Simulation summary

According to PBEsol on HSE06 geometries, W$_\text{i}$ in baddeleyite-type HfO$_{2}$ (charge -3, spin 1/2, about C1 symmetry, nucleus: Hf with 7 O at 2.06 to 2.35 Å and 1 W at 2.73 Å, 2.73 Å from the atom with the most spin) (remark: this charge is never the stable one) has a net spin on the atom (in its Voronoi cell) of 0.030 electrons.
According to PBEsol on HSE06 geometries, interstitial N next to interstitial O in 4H-SiC (P63mc) (4H polytype, charge 0, spin 1/2, about Cs symmetry, nucleus: Si with 4 C at 1.84 to 1.89 Å, 2.67 Å from the atom with the most spin, mean of 2 alike) (remark: this charge is never the stable one) has a net spin on the atom (in its Voronoi cell) of 0.064 electrons.